| Crystal | Case | Theory | Remark | Result |
|---|---|---|---|---|
| an NbOI2-type monolayer of NbOCl2 | at -2% strain along the halogen-bridged axis with the other axis held, in a form with the cell's two metals shifted opposite ways, on the polar form's lattice | DFT (r2SCAN) | not checked against measurements | ΔE relative to the polar phase 12.68 meV per 8-atom cell |
| tricarbonyl(2,3-dimethylbutadiene)ruthenium adsorbed on hydroxylated monoclinic ZrO2(-111), with 4.5 bridging OH per nm² | molecular adsorption, coverage 0.75 nm⁻² | r2SCAN+rVV10 | - | Bader net charge on the adsorbed molecule or its fragments 0.00 e; vacuum level shift ΔE_vac due to adsorption 0.20 eV |